Calculated properties

When substitutional boron on the aluminum site complexed with substitutional magnesium on the aluminum site in 2H-AlN (charge +1, spin 1, about Cs symmetry, nucleus: Al with 4 N at 1.87 to 1.92 Å, 1.92 Å from the atom with the most spin) is calculated with PBEsol on HSE06 geometries, the e²qQ/h of ²⁷Al is 4.88 MHz and the ∫(ρ↑ − ρ↓) dV over the atom's Voronoi cell is 0.003 electrons.